A neutral nitrogen vacancy defect (site 1 of 2) in Ta₂N in P3̄1m, trigonal (27 atoms/cell) was studied in DFT-r2SCAN, where its avg. 1NN radial relaxation around the defect (+ outward, − inward) equals -0.005 Å and its maximum host-atom displacement Δr_max equals 0.021 Å.
Within DFT-PBEsol, the (010) surface of CdZn2O3 in Cc (5.0 Å film) is found to have a calculated minimum direct band gap of 0.981 eV.
Within CAM-B3LYP, S substituting for Se (site 2 of 4) in PbCd5Se6 in R3 (1 in 24) is found to have a calculated max. energy gap near EF of 3.729 eV and a calculated gap between the highest occupied and lowest unoccupied levels of 3.729 eV.
Pd₇InSb₂ in I4/mmm, tetragonal was studied in DFT-PBEsol, where its density of states within about 0.2 eV of the Fermi energy equals 0.312 states/eV per atom, its arithmetic mean of the Voigt and Reuss shear moduli equals 46.81 GPa, its Young's modulus E in the Hill approximation equals 127.3 GPa, its second-order elastic constant C11 equals 181.3 GPa, its second-order elastic constant C12 equals 137.1 GPa and its second-order elastic constant C13 equals 132.0 GPa.
Within HSE12, the (010) surface of Ba2Se3 in Cmc21 (13.2 Å film) is found to have an EA of 2.34 eV.
Within r2SCAN+D3(BJ)+SOC, a neutral lanthanum vacancy defect (site 1 of 2) in La₂Pd₂PAsO₂ in P4mm, tetragonal (32 atoms/cell) is found to have a density of states within about 0.4 eV of the Fermi energy of 0.320 states/eV per atom.
An indium atom occupying a silver lattice site in Pt₉AgCu₂ in P4/mmm, tetragonal (1/4 substitution) was studied in DFT-r2SCAN, where its density of states within about 0.4 eV of the Fermi energy equals 0.790 states/eV per atom.
Within DFT-r2SCAN, a neutral Hf-on-Sc antisite in LuScHfO5 in Cmc21 (32-atom cell) is found to have an avg. 1NN radial relaxation around the defect (+ outward, − inward) of -0.031 Å and a maximum host-atom displacement Δr_max of 0.049 Å.
Within DFT-HSE06, Sb substituting for Pt (6-fold site) in Pt3Se4 in I41/amd (1 in 12) is found to have a density of states within about 0.4 eV of the Fermi energy of 0.271 states/eV per atom.
Within DFT-PBEsol, K2MnCl6 in Fm-3m is found to have an enthalpy of formation of -1.47 eV atom⁻¹.
Se substituting for I (site 2 of 2) in I in Cmcm (1 in 32) was studied in r2SCAN+D3(BJ), where its lattice constant a equals 7.221 Å, its b lattice parameter equals 5.101 Å, its lattice parameter c equals 9.289 Å, its mean dopant–neighbour distance over the 2 closest atoms equals 2.562 Å and its ΔV/V (per-atom volumes) equals -0.155 %.
Within DFT-HSE06, a (100)-oriented InAlSb₂ surface in P4̄m2, tetragonal (6.7 Å thick) is found to have a calculated minimum direct band gap of 1.024 eV.
Within DD-RSH-CAM, an indium atom occupying a germanium lattice site in K₃H₂GeNO₃ in P1̄, triclinic (1/4 substitution) (remark: doubtful) is found to have a calculated max. energy gap near EF of 4.592 eV.
Se substituting for Mg in Mg2C in Fm-3m (2.5% Se) was studied in DFT-PBEsol, where its calculated max. energy gap near EF equals 0.542 eV and its calculated gap between the highest occupied and lowest unoccupied levels equals 0.542 eV.
Sc4NiCu2Ga in R-3m was studied in DFT-PBEsol, where its lowest q = 0 optical phonon frequency ν_opt (minus sign if imaginary) equals 69.25 cm^-1.
Within r2SCAN+rVV10, B substituting for Si in NaInSi2O6 in C2/c (1 in 8) is found to have a ΔE_sub of 4.29 eV.
Within rSCAN, a two-dimensional (2D) nanosheet of BiSbSTe₂ in Cm, monoclinic (1-layer) (remark: doubtful) is found to have an EA of 4.10 eV.
TaMn₅ in Cmmm, orthorhombic was studied in PET-OMat-S (machine-learned potential), where its enthalpy of formation equals 0.01 eV atom⁻¹.
Within TASK, SnPt₄Se₁₀ in P3̄m1, trigonal is found to have a density of states within about 0.4 eV of the Fermi energy of 0.111 states/eV per atom.
Within r2SCAN+D3(BJ), a neutral sulfur self-interstitial in TaW₃S₇Te in P3m1, trigonal (36 atoms/cell) (remark: doubtful: the cells may differ in a second way, such as a distortion that only some of them made, so their differences needn't come from the stated change) is found to have a density of states within about 0.4 eV of the Fermi energy of 0.204 states/eV per atom.
A sodium atom occupying a germanium lattice site in GeAs₂Te₄ in R3̄m, rhombohedral (1/4 substitution) was studied in r2SCAN+rVV10, where its calculated max. energy gap near EF equals 0.503 eV and its calculated gap between the highest occupied and lowest unoccupied levels equals 0.000 eV.
a (001)-oriented MgPd₂Ag₆ surface in C2/m, monoclinic (12.0 Å thick) was studied in SOGGA, where its WF equals 4.52 eV.
a (010)-oriented CsHgBrI₂ surface in P2₁/m, monoclinic (16.8 Å thick) was studied in DFT-HSE06, where its EA equals 3.33 eV.
YPSe₄ in P1̄, triclinic was studied in rVV10 (remark: doubtful), where its harmonic mean of the directional hole effective masses equals 1.137 mₑ.
Within MACE-MPA-0 (machine-learned potential), a neutral titanium vacancy defect (site 4 of 4) in Ti₄WAl₂C₃ in R3m, rhombohedral (40-atom supercell, elemental reference states) is found to have a formation enthalpy of 4.60 eV.
Within r2SCAN+SOC, half-Heusler HfRhAs is found to have a calculated minimum direct band gap of 0.695 eV.
Fe₃PdNi₆ in P2₁/m, monoclinic was studied in EAM (force field), where its arithmetic mean of the Voigt and Reuss shear moduli equals 49.51 GPa, its Young's modulus E in the Hill approximation equals 132.7 GPa, its Voigt-Reuss-Hill Poisson ratio ν_VRH equals 0.340, its longitudinal wave velocity of the polycrystalline aggregate equals 4.789 km/s, its polycrystalline shear wave velocity equals 2.357 km/s and its Debye characteristic temperature from elastic data equals 347.4 K.
a (112̄0)-oriented BaRh₂Zn surface in R3m, rhombohedral (6.6 Å thick) was studied in r2SCAN+SOC, where its calculated energy gap equals 0.00 eV.
Within DFT-r2SCAN, neutral hydrogen in an interstitial position in SrIn₆Ga₂ in P4/mmm, tetragonal (36 atoms/cell) is found to have a density of states within about 0.4 eV of the Fermi energy of 0.397 states/eV per atom.
TaW₇As₈ in Cm, monoclinic was studied in SevenNet-l3i5 (machine-learned potential), where its arithmetic mean of the Voigt and Reuss shear moduli equals 44.01 GPa, its Young's modulus E in the Hill approximation equals 121.3 GPa, its ω_max(Γ) of the simulation cell equals 229.8 cm^-1, its enthalpy of mixing ΔH_mix from the Pnma end members WAs and TaAs equals -4.423 meV/atom, its Voigt-Reuss-Hill Poisson ratio ν_VRH equals 0.378 and its longitudinal wave velocity of the polycrystalline aggregate equals 4.187 km/s.
Within HSE12, the (11-20) surface of TiPd4Al3 in R-3m (10.9 Å film) (remark: doubtful: it includes the strain energy of another functional's geometry) is found to have a surface energy per unit area of 1.48 J m⁻².
a (110)-oriented IrGe₂ surface in Fm3̄m, cubic (16.7 Å thick) was studied in v2-sregTM, where its WF equals 4.74 eV.